Relaxed structures from a DFT study of OCCH2CO adsorbed on Ir(100)

They can include metastable forms and reference structures, such as a clean host or a free molecule. Learned potentials proposed many of the starting structures, and made any amorphous part.

A slab (C3H2Ir80O2), relaxed in rev-vdW-DF2 with the first 48 atoms held:
87
Lattice="10.9144 0 0 0 10.9144 0 0 0 25" pbc="T T F"
Ir 0 0 6
Ir 2.729 0 6
Ir 5.457 0 6
Ir 8.186 0 6
Ir 0 2.729 6
Ir 2.729 2.729 6
Ir 5.457 2.729 6
Ir 8.186 2.729 6
Ir 0 5.457 6
Ir 2.729 5.457 6
Ir 5.457 5.457 6
Ir 8.186 5.457 6
Ir 0 8.186 6
Ir 2.729 8.186 6
Ir 5.457 8.186 6
Ir 8.186 8.186 6
Ir 1.364 1.364 7.929
Ir 4.093 1.364 7.929
Ir 6.822 1.364 7.929
Ir 9.55 1.364 7.929
Ir 1.364 4.093 7.929
Ir 4.093 4.093 7.929
Ir 6.822 4.093 7.929
Ir 9.55 4.093 7.929
Ir 1.364 6.822 7.929
Ir 4.093 6.822 7.929
Ir 6.822 6.822 7.929
Ir 9.55 6.822 7.929
Ir 1.364 9.55 7.929
Ir 4.093 9.55 7.929
Ir 6.822 9.55 7.929
Ir 9.55 9.55 7.929
Ir 0 0 9.859
Ir 2.729 0 9.859
Ir 5.457 0 9.859
Ir 8.186 0 9.859
Ir 0 2.729 9.859
Ir 2.729 2.729 9.859
Ir 5.457 2.729 9.859
Ir 8.186 2.729 9.859
Ir 0 5.457 9.859
Ir 2.729 5.457 9.859
Ir 5.457 5.457 9.859
Ir 8.186 5.457 9.859
Ir 0 8.186 9.859
Ir 2.729 8.186 9.859
Ir 5.457 8.186 9.859
Ir 8.186 8.186 9.859
Ir 1.359 1.365 11.807
Ir 4.092 1.364 11.837
Ir 6.824 1.366 11.821
Ir 9.55 1.36 11.816
Ir 1.362 4.1 11.8
Ir 4.104 4.078 11.831
Ir 6.81 4.075 11.831
Ir 9.545 4.094 11.807
Ir 1.376 6.839 11.831
Ir 4.082 6.837 11.831
Ir 6.824 6.814 11.8
Ir 9.555 6.82 11.807
Ir 1.362 9.548 11.821
Ir 4.095 9.55 11.837
Ir 6.827 9.549 11.807
Ir 9.551 9.554 11.816
Ir 0.001 0.002 13.636
Ir 2.693 2.737 13.627
Ir 8.209 2.733 13.634
Ir 10.911 2.733 13.63
Ir 2.726 5.433 13.638
Ir 5.46 5.481 13.637
Ir 8.188 5.461 13.634
Ir 10.913 5.453 13.634
Ir 5.493 8.177 13.627
Ir 8.19 8.181 13.63
Ir 10.892 8.181 13.634
Ir 8.185 10.912 13.636
Ir 2.707 0.001 13.733
Ir 5.477 2.797 13.726
Ir 2.709 8.117 13.726
Ir 5.479 10.912 13.734
C 4.992 0.79 15.481
C 3.195 10.125 15.481
O 5.229 2.007 15.722
O 2.959 8.908 15.721
C 4.093 0 16.426
H 3.509 0.687 17.061
H 4.676 10.227 17.061

A slab (C3H2Ir80O2), relaxed in rev-vdW-DF2 with the first 48 atoms held:
87
Lattice="10.9144 0 0 0 10.9144 0 0 0 25" pbc="T T F"
Ir 0 0 6
Ir 2.729 0 6
Ir 5.457 0 6
Ir 8.186 0 6
Ir 0 2.729 6
Ir 2.729 2.729 6
Ir 5.457 2.729 6
Ir 8.186 2.729 6
Ir 0 5.457 6
Ir 2.729 5.457 6
Ir 5.457 5.457 6
Ir 8.186 5.457 6
Ir 0 8.186 6
Ir 2.729 8.186 6
Ir 5.457 8.186 6
Ir 8.186 8.186 6
Ir 1.364 1.364 7.929
Ir 4.093 1.364 7.929
Ir 6.822 1.364 7.929
Ir 9.55 1.364 7.929
Ir 1.364 4.093 7.929
Ir 4.093 4.093 7.929
Ir 6.822 4.093 7.929
Ir 9.55 4.093 7.929
Ir 1.364 6.822 7.929
Ir 4.093 6.822 7.929
Ir 6.822 6.822 7.929
Ir 9.55 6.822 7.929
Ir 1.364 9.55 7.929
Ir 4.093 9.55 7.929
Ir 6.822 9.55 7.929
Ir 9.55 9.55 7.929
Ir 0 0 9.859
Ir 2.729 0 9.859
Ir 5.457 0 9.859
Ir 8.186 0 9.859
Ir 0 2.729 9.859
Ir 2.729 2.729 9.859
Ir 5.457 2.729 9.859
Ir 8.186 2.729 9.859
Ir 0 5.457 9.859
Ir 2.729 5.457 9.859
Ir 5.457 5.457 9.859
Ir 8.186 5.457 9.859
Ir 0 8.186 9.859
Ir 2.729 8.186 9.859
Ir 5.457 8.186 9.859
Ir 8.186 8.186 9.859
Ir 1.364 1.363 11.81
Ir 4.09 1.365 11.811
Ir 6.82 1.368 11.815
Ir 9.551 1.367 11.814
Ir 1.367 4.09 11.812
Ir 4.095 4.095 11.819
Ir 6.818 4.089 11.822
Ir 9.547 4.092 11.828
Ir 1.364 6.819 11.826
Ir 4.094 6.816 11.819
Ir 6.817 6.822 11.821
Ir 9.545 6.825 11.844
Ir 1.35 9.535 11.833
Ir 9.562 9.536 11.833
Ir 4.084 9.556 11.807
Ir 6.82 9.556 11.807
Ir 0.001 0.027 13.641
Ir 2.728 0.004 13.637
Ir 5.455 0 13.634
Ir 8.184 0.004 13.634
Ir 0.006 2.728 13.636
Ir 2.729 2.727 13.637
Ir 5.452 2.721 13.636
Ir 8.183 2.713 13.639
Ir 2.727 5.454 13.638
Ir 5.444 5.457 13.647
Ir 2.75 8.189 13.635
Ir 5.45 8.196 13.63
Ir 8.151 8.212 13.631
Ir 0.008 5.448 13.721
Ir 8.154 5.453 13.718
Ir 0.021 8.25 13.723
C 10.43 6.225 15.468
C 8.123 5.431 15.749
O 10.669 7.45 15.692
O 7.116 5.369 16.413
C 9.522 5.507 16.431
H 9.847 4.466 16.583
H 9.432 6.032 17.395

A slab (C3H2Ir80O2), relaxed in rev-vdW-DF2 with the first 48 atoms held:
87
Lattice="10.9144 0 0 0 10.9144 0 0 0 25" pbc="T T F"
Ir 0 0 6
Ir 2.729 0 6
Ir 5.457 0 6
Ir 8.186 0 6
Ir 0 2.729 6
Ir 2.729 2.729 6
Ir 5.457 2.729 6
Ir 8.186 2.729 6
Ir 0 5.457 6
Ir 2.729 5.457 6
Ir 5.457 5.457 6
Ir 8.186 5.457 6
Ir 0 8.186 6
Ir 2.729 8.186 6
Ir 5.457 8.186 6
Ir 8.186 8.186 6
Ir 1.364 1.364 7.929
Ir 4.093 1.364 7.929
Ir 6.822 1.364 7.929
Ir 9.55 1.364 7.929
Ir 1.364 4.093 7.929
Ir 4.093 4.093 7.929
Ir 6.822 4.093 7.929
Ir 9.55 4.093 7.929
Ir 1.364 6.822 7.929
Ir 4.093 6.822 7.929
Ir 6.822 6.822 7.929
Ir 9.55 6.822 7.929
Ir 1.364 9.55 7.929
Ir 4.093 9.55 7.929
Ir 6.822 9.55 7.929
Ir 9.55 9.55 7.929
Ir 0 0 9.859
Ir 2.729 0 9.859
Ir 5.457 0 9.859
Ir 8.186 0 9.859
Ir 0 2.729 9.859
Ir 2.729 2.729 9.859
Ir 5.457 2.729 9.859
Ir 8.186 2.729 9.859
Ir 0 5.457 9.859
Ir 2.729 5.457 9.859
Ir 5.457 5.457 9.859
Ir 8.186 5.457 9.859
Ir 0 8.186 9.859
Ir 2.729 8.186 9.859
Ir 5.457 8.186 9.859
Ir 8.186 8.186 9.859
Ir 1.365 1.359 11.805
Ir 4.094 1.361 11.801
Ir 6.835 1.388 11.832
Ir 9.545 1.371 11.822
Ir 1.369 4.099 11.816
Ir 4.093 4.093 11.81
Ir 6.822 4.096 11.844
Ir 9.559 4.085 11.813
Ir 1.363 6.814 11.814
Ir 4.095 6.822 11.807
Ir 6.826 6.831 11.815
Ir 9.548 6.811 11.813
Ir 1.362 9.547 11.807
Ir 4.104 9.539 11.824
Ir 9.533 9.528 11.834
Ir 6.821 9.558 11.819
Ir 2.727 0.005 13.633
Ir 5.452 0.02 13.634
Ir 0.032 2.72 13.627
Ir 2.733 2.727 13.628
Ir 5.429 2.727 13.635
Ir 0.006 5.45 13.636
Ir 2.747 5.456 13.637
Ir 0.019 8.182 13.637
Ir 2.708 8.187 13.63
Ir 0.004 10.913 13.636
Ir 8.188 10.902 13.637
Ir 8.204 2.652 13.718
Ir 5.455 5.495 13.72
Ir 5.375 8.228 13.688
Ir 8.246 8.199 13.696
Ir 8.213 5.454 13.827
C 6.718 6.286 15.134
O 6.743 7.655 15.226
C 8.022 4.539 15.562
O 8.227 3.327 15.794
C 7.186 5.5 16.37
H 6.388 5.019 16.96
H 7.806 6.136 17.024

A slab (C3H2Ir80O2), relaxed in rev-vdW-DF2 with the first 48 atoms held:
87
Lattice="10.9144 0 0 0 10.9144 0 0 0 25" pbc="T T F"
Ir 0 0 6
Ir 2.729 0 6
Ir 5.457 0 6
Ir 8.186 0 6
Ir 0 2.729 6
Ir 2.729 2.729 6
Ir 5.457 2.729 6
Ir 8.186 2.729 6
Ir 0 5.457 6
Ir 2.729 5.457 6
Ir 5.457 5.457 6
Ir 8.186 5.457 6
Ir 0 8.186 6
Ir 2.729 8.186 6
Ir 5.457 8.186 6
Ir 8.186 8.186 6
Ir 1.364 1.364 7.929
Ir 4.093 1.364 7.929
Ir 6.822 1.364 7.929
Ir 9.55 1.364 7.929
Ir 1.364 4.093 7.929
Ir 4.093 4.093 7.929
Ir 6.822 4.093 7.929
Ir 9.55 4.093 7.929
Ir 1.364 6.822 7.929
Ir 4.093 6.822 7.929
Ir 6.822 6.822 7.929
Ir 9.55 6.822 7.929
Ir 1.364 9.55 7.929
Ir 4.093 9.55 7.929
Ir 6.822 9.55 7.929
Ir 9.55 9.55 7.929
Ir 0 0 9.859
Ir 2.729 0 9.859
Ir 5.457 0 9.859
Ir 8.186 0 9.859
Ir 0 2.729 9.859
Ir 2.729 2.729 9.859
Ir 5.457 2.729 9.859
Ir 8.186 2.729 9.859
Ir 0 5.457 9.859
Ir 2.729 5.457 9.859
Ir 5.457 5.457 9.859
Ir 8.186 5.457 9.859
Ir 0 8.186 9.859
Ir 2.729 8.186 9.859
Ir 5.457 8.186 9.859
Ir 8.186 8.186 9.859
Ir 1.354 1.377 11.825
Ir 4.093 1.365 11.808
Ir 6.819 1.367 11.814
Ir 9.547 1.368 11.809
Ir 1.369 4.093 11.82
Ir 4.101 4.094 11.813
Ir 6.825 4.091 11.829
Ir 9.557 4.1 11.822
Ir 1.346 6.806 11.835
Ir 4.09 6.825 11.809
Ir 6.816 6.831 11.812
Ir 9.541 6.823 11.824
Ir 9.54 9.548 11.819
Ir 1.366 9.552 11.807
Ir 4.09 9.556 11.81
Ir 6.824 9.558 11.821
Ir 2.732 0 13.635
Ir 5.456 0.006 13.636
Ir 8.182 0.029 13.638
Ir 2.747 2.726 13.633
Ir 5.455 2.724 13.639
Ir 2.741 5.458 13.635
Ir 5.442 5.462 13.632
Ir 0.004 8.206 13.636
Ir 2.731 8.188 13.635
Ir 5.442 8.194 13.631
Ir 8.181 8.216 13.647
Ir 0.001 10.896 13.631
Ir 0.035 2.654 13.683
Ir 8.206 2.744 13.721
Ir 0.028 5.516 13.697
Ir 8.173 5.524 13.822
C 8.984 3.973 15.134
O 10.356 4.016 15.209
C 7.886 5.885 15.79
C 8.3 4.53 16.377
O 7.612 6.903 16.374
H 7.401 3.957 16.651
H 8.971 4.638 17.245
